Simulation summary

- Zn2ZrGe2 in Cmcm, (001) facet, t_film = 3.8 Å: r2SCAN (remark: doubtful) N(E) within ~0.2 eV of E_F 0.439 states/eV per atom
- TaWMo2 in Immm, (010) surface, 11.2 Å film: r²SCAN+SOC N(E) within ~0.2 eV of E_F 0.656 states/eV per atom
- SrPtIn4 in Cmcm, (110) facet, t_film = 13.2 Å: r2SCAN N(E) within ~0.2 eV of E_F 0.405 states/eV per atom
- Ti4MnRh3 in P4/mmm: HSE06 N(E) within ~0.2 eV of E_F 0.588 states/eV per atom
- MnFeB2 in Amm2: HISS N(E) within ~0.2 eV of E_F 0.154 states/eV per atom, spin polarization around the Fermi energy 12.63 %, largest local magnetic moment (spin contribution) 3.231 μ_B
- Pt2CuAl in I4/mmm, (100) facet, t_film = 6.0 Å: optB88-vdW N(E) within ~0.2 eV of E_F 0.374 states/eV per atom
- NbPd3Zn2 in P4/mmm, (110) facet, t_film = 6.0 Å: optPBE-vdW N(E) within ~0.2 eV of E_F 0.562 states/eV per atom
- PdNiAuIn2 in P3m1: vdW-DF-C09 N(E) within ~0.2 eV of E_F 0.485 states/eV per atom
- YAg2GaAl in P4/nmm: optB88-vdW N(E) within ~0.2 eV of E_F 0.547 states/eV per atom
- GdHg, (110) film, about 13 Å thick, with Lu for the outermost Gd: PBEsol N(E) within ~0.2 eV of E_F 1.068 states/eV per atom, spin polarization around the Fermi energy 7.94 %, largest local magnetic moment (spin contribution) 7.220 μ_B
- Ti6Ga2C in Fm-3m: PBEsol+SOC N(E) within ~0.2 eV of E_F 1.210 states/eV per atom, largest local magnetic moment (spin contribution) 0.235 μ_B, max. abs. orbital moment on a single atom 0.003 μ_B
- In4SbSe3 in I4/mmm, (100) facet, t_film = 5.9 Å: PBEsol N(E) within ~0.2 eV of E_F 0.269 states/eV per atom